DFT results

According to rVV10, Hf4C2AsSe in P-6m2, #187 (remark: doubtful: it includes the strain energy of another functional's geometry) has a formation enthalpy of -1.01 eV/atom.